formula  space group  theory  result
BaMgZnAl2  Imm2  DFT (r2SCAN)  magnitude of C_Q(Mg) 3.50 MHz; highest Mg NQR frequency 0.957 MHz; EFG V_zz (Zn) 2.03 ×10²¹ V/m²; EFG asymmetry (Zn) 0.29; magnitude of C_Q(Zn) 5.99 MHz; highest Zn NQR frequency 1.77 MHz
ScNi9Zn2  P4/mmm  DFT (r2SCAN)  magnitude of C_Q(Zn) 0.137 MHz; highest Zn NQR frequency 0.041 MHz
Hf2VFe3  R-3m  DFT (r2SCAN)  magnitude of C_Q(V) 3.36 MHz; highest V NQR frequency 0.720 MHz; EFG V_zz (Fe) -2.59 ×10²¹ V/m²; EFG asymmetry (Fe) 0.09
Mg2Ni3Sn  P63/mmc  DFT (r2SCAN)  magnitude of C_Q(Ni) 6.71 MHz; highest Ni NQR frequency 3.50 MHz; EFG V_zz (Sn) -14.6 ×10²¹ V/m²; EFG asymmetry (Sn) 0.00
Ba4BiScTi4O15  Cmmm  DFT (r2SCAN)  magnitude of C_Q(Sc) 27.3 MHz; highest Sc NQR frequency 5.72 MHz
BaTi2As2O  P4/mmm  DFT (r2SCAN)  magnitude of C_Q(Ti) 40.3 MHz; highest Ti NQR frequency 8.63 MHz; EFG V_zz (As) -2.35 ×10²¹ V/m²; EFG asymmetry (As) 0.00; magnitude of C_Q(As) 17.7 MHz; highest As NQR frequency 8.85 MHz
ThTe2I2  C2/m  r2SCAN+rVV10  magnitude of C_Q(I) 262 MHz; highest I NQR frequency 71.0 MHz
NaBiCd2F8  I4/mmm  DFT (r2SCAN)  magnitude of C_Q(Bi) 20.9 MHz; highest Bi NQR frequency 3.48 MHz; EFG V_zz (Cd) 0.37 ×10²¹ V/m²; EFG asymmetry (Cd) 0.00; EFG V_zz (F) -3.79 ×10²¹ V/m²; EFG asymmetry (F) 0.34
Rb2TaI8  C2/m  r2SCAN+rVV10  magnitude of C_Q(Ta) 652 MHz; highest Ta NQR frequency 139 MHz
La3Mg3IrPd2  P-62m  DFT (r2SCAN)  magnitude of C_Q(Mg) 5.03 MHz; highest Mg NQR frequency 1.50 MHz; EFG V_zz (Pd) 8.73 ×10²¹ V/m²; EFG asymmetry (Pd) 0.00; magnitude of C_Q(Pd) 139 MHz; highest Pd NQR frequency 41.8 MHz
KSr3PtO6  R-3c  DFT (r2SCAN)  magnitude of C_Q(Sr) 65.6 MHz; highest Sr NQR frequency 10.9 MHz; EFG V_zz (O) 11.9 ×10²¹ V/m²; EFG asymmetry (O) 0.21; magnitude of C_Q(O) 7.38 MHz; highest O NQR frequency 2.20 MHz
BaNi3Zn2  P6/mmm  DFT (r2SCAN)  magnitude of C_Q(Ni) 9.36 MHz; highest Ni NQR frequency 4.71 MHz; EFG V_zz (Zn) -7.18 ×10²¹ V/m²; EFG asymmetry (Zn) 0.00; magnitude of C_Q(Zn) 21.2 MHz; highest Zn NQR frequency 6.36 MHz
BaPtZn  P6_3/mmc  DFT (r2SCAN)  magnitude of C_Q(Zn) 27.8 MHz; highest Zn NQR frequency 8.34 MHz
RbKSiOSeS  P-1  r2SCAN+rVV10  magnitude of C_Q(O) 4.00 MHz; highest O NQR frequency 1.09 MHz; EFG V_zz (Se) 25.1 ×10²¹ V/m²; EFG asymmetry (Se) 0.29; EFG V_zz (S) 10.7 ×10²¹ V/m²; EFG asymmetry (S) 0.14
ScHfZrCu  P4mm  DFT (r2SCAN)  magnitude of C_Q(Hf) 296 MHz; highest Hf NQR frequency 63.5 MHz; EFG V_zz (Zr) -3.44 ×10²¹ V/m²; EFG asymmetry (Zr) 0.00; magnitude of C_Q(Zr) 14.6 MHz; highest Zr NQR frequency 4.39 MHz
Cs2KSn2Br7  I4/mmm  r2SCAN+rVV10  magnitude of C_Q(K) 0.285 MHz; highest K NQR frequency 0.142 MHz; EFG V_zz (Sn) -0.47 ×10²¹ V/m²; EFG asymmetry (Sn) 0.00
SrCaCu4Al2  P-6m2  DFT (r2SCAN)  magnitude of C_Q(Ca) 3.21 MHz; highest Ca NQR frequency 0.687 MHz; EFG V_zz (Al) 3.87 ×10²¹ V/m²; EFG asymmetry (Al) 0.00; magnitude of C_Q(Al) 13.7 MHz; highest Al NQR frequency 4.11 MHz
SbS24I3  R3m  r2SCAN+rVV10  magnitude of C_Q(I) 1152 MHz; highest I NQR frequency 345 MHz
CaNiGaSi  R3m  DFT (r2SCAN)  magnitude of C_Q(Ni) 4.22 MHz; highest Ni NQR frequency 2.11 MHz; EFG V_zz (Ga) 1.04 ×10²¹ V/m²; EFG asymmetry (Ga) 0.00; magnitude of C_Q(Ga) 4.29 MHz; highest Ga NQR frequency 2.15 MHz
Zr3Pd2Al  P4/mmm  DFT (r2SCAN)  magnitude of C_Q(Al) 8.87 MHz; highest Al NQR frequency 2.66 MHz
C12H8BrCuN2  P-1  r2SCAN+rVV10  magnitude of C_Q(Br) 96.2 MHz; highest Br NQR frequency 54.6 MHz
CaTiS3 (calcium titanium sulfide)  Pnma  DFT (r2SCAN)  magnitude of C_Q(Ti) 6.53 MHz; highest Ti NQR frequency 1.38 MHz
CaCu2O4  Pbcm  DFT (r2SCAN)  magnitude of C_Q(Cu) 62.0 MHz; highest Cu NQR frequency 31.1 MHz
K2NbCl6 (potassium hexachloroniobate(IV))  P4/mnc  r2SCAN+rVV10  magnitude of C_Q(Nb) 99.6 MHz; highest Nb NQR frequency 16.5 MHz